Computed values

Calculations on AuCuTiHf [P4mm, tetragonal] with r²SCAN yield a nearest neighbours (Cu–Au) of 2.74 Å, a nearest neighbours (Ti–Au) of 2.74 Å and a nearest neighbours (Hf–Cu) of 2.76 Å.
Calculations on C12H14N2O8S2 [P21/c, monoclinic] with r²SCAN+rVV10 yield a nearest neighbours (C–H) of 1.08 Å, a nearest neighbours (C–N) of 1.35 Å, a nearest neighbours (O–S) of 1.45 Å and a nearest neighbours (O–O) of 1.48 Å.
With r²SCAN+rVV10, we obtain for C37H28O4 [I-4, tetragonal] a nearest neighbours (C–H) of 1.06 Å, a nearest neighbours (C–C) of 1.21 Å and a nearest neighbours (C–O) of 1.35 Å.
Calculations on Er5NiPb3 [P63/mcm] with r²SCAN yield a nearest neighbours (Er–Ni) of 2.70 Å and a nearest neighbours (Er–Pb) of 3.14 Å.
With r²SCAN, we obtain for Sr3Ga8Al3 [Immm] a nearest neighbours (Ga–Al) of 2.65 Å, a nearest neighbours (Ga–Ga) of 2.65 Å and a nearest neighbours (Sr–Ga) of 3.19 Å.
With r²SCAN, we obtain for IrPbLi2Cl8 [P2/m, monoclinic] a nearest neighbours (Ir–Cl) of 2.34 Å, a nearest neighbours (Li–Cl) of 2.52 Å and a nearest neighbours (Pb–Cl) of 2.68 Å.
Calculations on VMgRbO4 [F-43m, cubic] with r²SCAN yield a nearest neighbours (V–O) of 1.70 Å, a nearest neighbours (Mg–O) of 1.90 Å and a nearest neighbours (Rb–O) of 3.47 Å.
With r²SCAN, we obtain for Ti2ScBiBa2O9 [Cmmm, orthorhombic] a nearest neighbours (Ti–O) of 1.92 Å, a nearest neighbours (Sc–O) of 2.00 Å, a nearest neighbours (Bi–O) of 2.75 Å and a nearest neighbours (Ba–O) of 2.82 Å.
With r²SCAN+rVV10, we obtain for Np2NaCs3Te6 [C2/m, monoclinic] a nearest neighbours (Np–Te) of 3.07 Å, a nearest neighbours (Na–Te) of 3.24 Å and a nearest neighbours (Cs–Te) of 3.71 Å.
With r²SCAN+rVV10, we obtain for RhSrKCl6 [P-31c, trigonal] a nearest neighbours (Rh–Cl) of 2.36 Å, a nearest neighbours (Sr–Cl) of 2.89 Å and a nearest neighbours (K–Cl) of 3.06 Å.
With r²SCAN, we obtain for Au6Ba14N3 [P3m1, trigonal] a nearest neighbours (Ba–N) of 2.49 Å and a nearest neighbours (Ba–Au) of 3.27 Å.
Calculations on Ir2CoMo [Amm2, orthorhombic] with r²SCAN yield a nearest neighbours (Co–Ir) of 2.62 Å, a nearest neighbours (Mo–Ir) of 2.62 Å and a nearest neighbours (Ir–Ir) of 2.65 Å.
Calculations on CsNpF5 [C2/c] with r²SCAN+U yield a nearest neighbours (Np–F) of 2.11 Å and a nearest neighbours (Cs–F) of 2.95 Å.
Calculations on SnAl2Au6 [C2/m, monoclinic] with r²SCAN yield a nearest neighbours (Au–Al) of 2.59 Å and a nearest neighbours (Au–Sn) of 2.82 Å.
Calculations on BiRbGeO4 [P21/m, monoclinic] with r²SCAN yield a nearest neighbours (Ge–O) of 1.73 Å, a nearest neighbours (Bi–O) of 2.16 Å and a nearest neighbours (Rb–O) of 2.81 Å.
With r²SCAN, we obtain for Ga6Co6Sc [Immm, orthorhombic] a nearest neighbours (Co–Co) of 2.45 Å, a nearest neighbours (Co–Ga) of 2.49 Å and a nearest neighbours (Sc–Ga) of 2.84 Å.
With r²SCAN+U, we obtain for Fe3CrSb2(PO4)6 [R3] a nearest neighbours (P–O) of 1.51 Å, a nearest neighbours (Fe–O) of 1.88 Å, a nearest neighbours (Cr–O) of 1.98 Å and a nearest neighbours (Sb–O) of 2.07 Å.
With r²SCAN+U, we obtain for Fe4O3F5 [Cm] a nearest neighbours (Fe–O) of 1.86 Å and a nearest neighbours (Fe–F) of 1.95 Å.
With r²SCAN, we obtain for Pt3SrP [P4mm, tetragonal] a nearest neighbours (Pt–P) of 2.25 Å and a nearest neighbours (Sr–Pt) of 3.02 Å.
Calculations on CrFeCs2S4 [Fddd, orthorhombic] with r²SCAN+rVV10 yield a nearest neighbours (Cr–S) of 2.20 Å, a nearest neighbours (Fe–S) of 2.25 Å and a nearest neighbours (Cs–S) of 3.55 Å.
With r²SCAN, we obtain for CsRaSiO4H [P21, monoclinic] a nearest neighbours (H–O) of 0.99 Å, a nearest neighbours (Si–O) of 1.62 Å, a nearest neighbours (Ra–O) of 2.69 Å and a nearest neighbours (Cs–O) of 2.94 Å.
Calculations on La2Rh3Cu [R-3m] with r²SCAN yield a nearest neighbours (Rh–Cu) of 2.61 Å and a nearest neighbours (La–Rh) of 2.98 Å.
With r²SCAN, we obtain for Zr2BaF11 [Ibam, orthorhombic] a nearest neighbours (Zr–F) of 2.00 Å and a nearest neighbours (Ba–F) of 2.66 Å.
With r²SCAN+rVV10, we obtain for InNaCs2I4 [P2/m, monoclinic] a nearest neighbours (Na–I) of 3.31 Å, a nearest neighbours (In–I) of 3.46 Å and a nearest neighbours (Cs–I) of 3.73 Å.